Simulation summary

Task: estimate the r2SCAN+rVV10 result for Hf(NEtMe)4 adsorbed on TiN(111), with a full layer of NH in the places of the next N (molecular adsorbate, areal density 0.68 nm⁻²) (remark: an idealized termination).
Answer: closest nonbonded H···H contact between adsorbate and surface 2.04 Å, largest change in Hf-N bond length on adsorption -0.014 Å and largest change in C-H bond length on adsorption 0.010 Å